Simulation summary

Sc5CO5 (C2/m) by r2SCAN -> average Sc Bader charge 1.88 e, average C Bader charge -2.19 e, average O Bader charge -1.44 e
TlBe2Zr2 (Cmmm) by r2SCAN -> average Zr Bader charge 1.24 e, average Tl Bader charge -1.45 e
Ca5Ti2N6 (C2/c) by r2SCAN -> average Ca Bader charge 1.47 e, average Ti Bader charge 1.86 e, average N Bader charge -1.84 e
Al2MnV (F-43m) by r2SCAN -> average V Bader charge 0.30 e, average Mn Bader charge -0.75 e, average Al Bader charge 0.22 e
InAu2Er2 (P4/mbm) by r2SCAN -> average Er Bader charge 1.68 e, average Au Bader charge -1.53 e, average In Bader charge -0.29 e
Al5Ni (I4/mcm) by r2SCAN -> average Ni Bader charge -3.79 e, average Al Bader charge 0.76 e
Mg2Ca6Ba (P4/mmm) by r2SCAN -> average Ba Bader charge 1.15 e, average Ca Bader charge 0.38 e, average Mg Bader charge -1.70 e
Y2CeRb2S6 (C2/m) by r²SCAN+rVV10 -> average Rb Bader charge 0.82 e, average Ce Bader charge 1.98 e, average Y Bader charge 2.03 e, average S Bader charge -1.28 e
InY2Se (R-3m) by r²SCAN+rVV10 -> average Y Bader charge 1.61 e, average In Bader charge -1.63 e, average Se Bader charge -1.58 e
NbPaK2O6 (P4mm) by r2SCAN -> average K Bader charge 0.85 e, average Pa Bader charge 2.96 e, average Nb Bader charge 2.82 e, average O Bader charge -1.25 e
hexagonal Pd2Ge (P-62m) by r2SCAN -> average Pd Bader charge -0.22 e, average Ge Bader charge 0.44 e
triclinic CeP5O14 by r²SCAN+U -> average Ce Bader charge 2.42 e, average P Bader charge 3.88 e, average O Bader charge -1.56 e